Calculations on InSn2 (#139) with HSEsol yield a calculated band gap of 0.00 eV.